DFT results

We ran ωB97X-D3(BJ) on gaseous OsO3F⁻ (singlet, anion of: fluorotrioxoosmium) and found that its vibrational zero-point energy is 0.301 eV, its lowest normal-mode frequency (harmonic) is 198 cm-1 and its harmonic wavenumber of the highest-frequency mode is 1016 cm-1.

We ran r²SCAN+rVV10 on interstitial H at the coincidence interface of tetragonal MoSi2(110) with two sheets of graphene (a single solute atom per 0.71 nm², 4:13 in-plane cell ratio, misoriented by 13.9°, graphene strained 2.1%/1.8%) (remark: not checked against measurements; an idealized interface, with no sites tried inside the graphene) and found that its free-surface segregation energy from an interstitial site in bulk MoSi2 (negative if bound) (solute on the graphene fracture surface) is 0.07 eV.

When hydrogen at an interstitial site next to hydrogen at an interstitial site in ordered Hf0.5Zr0.5O2 (Pc) (polar orthorhombic phase, Hf and Zr in alternate (001) planes, charge 0, C1 symmetry, local vibrational mode: the highest of 4, mainly a stretch of H-H) is calculated with PBEsol at r²SCAN's lattice, the vibrational frequency in the harmonic approximation is 3866 cm-1.

We ran CCSD(T)//ωB97X-D3(BJ) on gas-phase negative ion formation via e⁻ + SnCl4 → SnCl3 + Cl⁻ (remark: not checked against measurements) and found that its thermodynamic threshold energy at 0 K is 0.07 eV.